organosilica glass (SiCOH) with Si:CH3 = 3:2 (model composition Si27C18O45H54), one Ar atom, at one cell's bottleneck, centred 1.14 Å from the nearest atom of the undisturbed glass, closest contact Ar to H 2.66 Å, at the transition state | r²SCAN+rVV10 (remark: the glass is a bond-switching model) | harmonic wavenumber of the guest with the glass held still (highest mode): 150 cm-1 | harmonic wavenumber of the guest with the glass held still (2nd highest mode): 100 cm-1
densified form of amorphous SiO2, one H2O molecule, at one cell's bottleneck, in a ring of 10 Si and 10 O atoms, centred 1.91 Å from the nearest atom of the undisturbed glass, closest contact H to O 1.69 Å, at the transition state | r²SCAN+rVV10 (remark: the glass is a bond-switching model) | harmonic wavenumber of the guest with the glass held still (7th highest mode): 360 cm-1 | harmonic wavenumber of the guest with the glass held still (8th highest mode): 290 cm-1
hydrogenated amorphous silicon nitride (SiN:H) with 20% H (modelled as Si44N62H26), one Ar atom, at one cell's lowest site, centred 2.16 Å from the nearest atom of the undisturbed glass, closest contact Ar to H 2.31 Å, at rest | r²SCAN+rVV10 (remark: the glass is a bond-switching model) | harmonic wavenumber of the guest with the glass held still (highest mode): 160 cm-1 | harmonic wavenumber of the guest with the glass held still (2nd highest mode): 150 cm-1 | harmonic wavenumber of the guest with the glass held still (3rd highest mode): 80 cm-1
amorphous Al2SiO5, one H2O molecule, at one cell's bottleneck, in a ring of 4 Al, 2 Si and 6 O atoms, centred 1.58 Å from the nearest atom of the undisturbed glass, closest contact H to O 1.35 Å, at the transition state | r²SCAN+rVV10 (remark: a learned potential made the glass; for the intact gas, which may also react with the glass; a lower path may be missing) | harmonic wavenumber of the guest with the glass held still (7th highest mode): 470 cm-1 | harmonic wavenumber of the guest with the glass held still (8th highest mode): 390 cm-1
OSG (SiCOH) with a Si-CH2-Si to Si-O-Si ratio of 1:3 (Si32C16O48H32 cell), one HCl molecule, at one cell's lowest site, centred 2.99 Å from the nearest atom of the undisturbed glass, closest contact H to O 1.77 Å, at rest | r²SCAN+rVV10 (remark: the glass is a bond-switching model) | harmonic wavenumber of the guest with the glass held still (highest mode): 2470 cm-1 | harmonic wavenumber of the guest with the glass held still (2nd highest mode): 610 cm-1 | harmonic wavenumber of the guest with the glass held still (3rd highest mode): 490 cm-1 | harmonic wavenumber of the guest with the glass held still (4th highest mode): 110 cm-1 | harmonic wavenumber of the guest with the glass held still (5th highest mode): 40 cm-1 | harmonic wavenumber of the guest with the glass held still (6th highest mode): 30 cm-1
Si22C22O33H66 supercell representing low-k OSG (SiCOH) with one terminal methyl per Si, one N2 molecule, at one cell's bottleneck, centred 1.54 Å from the nearest atom of the undisturbed glass, closest contact N to H 2.46 Å, at the transition state | r²SCAN+rVV10 (remark: the glass is a bond-switching model; the gas only turns or shifts at the saddle; the top is approximate, as no saddle converged) | harmonic wavenumber of the guest with the glass held still (highest mode): 2490 cm-1 | harmonic wavenumber of the guest with the glass held still (2nd highest mode): 170 cm-1 | harmonic wavenumber of the guest with the glass held still (3rd highest mode): 160 cm-1 | harmonic wavenumber of the guest with the glass held still (4th highest mode): 110 cm-1 | harmonic wavenumber of the guest with the glass held still (5th highest mode): 90 cm-1
Si28B6P4O75 model of BPSG with three B and two P for every 14 Si, one Cl2 molecule, at one cell's lowest site, centred 3 Å from the nearest atom of the undisturbed glass, closest contact Cl to O 2.94 Å, at rest | r²SCAN+rVV10 (remark: the glass is a bond-switching model) | harmonic wavenumber of the guest with the glass held still (highest mode): 540 cm-1 | harmonic wavenumber of the guest with the glass held still (2nd highest mode): 120 cm-1 | harmonic wavenumber of the guest with the glass held still (3rd highest mode): 100 cm-1 | harmonic wavenumber of the guest with the glass held still (4th highest mode): 80 cm-1 | harmonic wavenumber of the guest with the glass held still (5th highest mode): 60 cm-1 | harmonic wavenumber of the guest with the glass held still (6th highest mode): 40 cm-1
amorphous SiOCN with 11 at.% H (Si40O40N18C10H14 model), one Ar atom, at one cell's bottleneck, in a ring of 9 Si, 6 N and 3 O atoms, centred 1.59 Å from the nearest atom of the undisturbed glass, closest contact Ar to H 2.31 Å, at the transition state | r²SCAN+rVV10 (remark: the glass is a bond-switching model) | harmonic wavenumber of the guest with the glass held still (highest mode): 230 cm-1 | harmonic wavenumber of the guest with the glass held still (2nd highest mode): 160 cm-1